Q: What does r²SCAN on HSE06 geometries give for Be on B's site next to a vacancy of N in h-BN (P63/mmc) (at the measured lattice, charge +1, spin 1/2, about Cs symmetry, nucleus: B with 3 N at 1.43 to 1.48 Å, 2.39 Å from the atom with the most spin, mean of 2 alike) (remark: this charge is never the stable one; in a test radical the isotropic part was over 25% off the all-electron value)?
A: The ¹¹B Fermi contact term A_iso is 12.3 MHz and the b(¹¹B) (A∥ = a + 2b) is 1.77 MHz.

Task: estimate the DD-PBE0 on HSE06 geometries result for the Li_i-B_Si complex in α-quartz silica (charge +1, spin 1/2, about C1 symmetry, nucleus: B with 3 O at 1.35 to 1.41 Å, part of the defect, 2.49 Å from the atom with the most spin).
Answer: ¹¹B Fermi contact term A_iso -0.19 MHz, b(¹¹B) (A∥ = a + 2b) 1.33 MHz, ¹¹B nuclear quadrupole coupling eQV_zz/h 3.68 MHz and spin density integrated over the atom's Voronoi cell -0.002 electrons

Task: estimate the DD-PBE0 on HSE06 geometries result for B on C's site next to Mg on Si's site in 4H-SiC (P63mc) (4H polytype, charge -2, spin 1/2, on the quasi-cubic site of C and the quasi-cubic site of Si, about C3v symmetry, nucleus: B with 3 Si at 1.89 to 1.90 Å and 1 Mg at 2.21 Å, part of the defect and with the most spin).
Answer: ¹¹B Fermi contact term A_iso 34.2 MHz, b(¹¹B) (A∥ = a + 2b) 32.8 MHz, ¹¹B nuclear quadrupole coupling eQV_zz/h 2.37 MHz and spin density integrated over the atom's Voronoi cell 0.515 electrons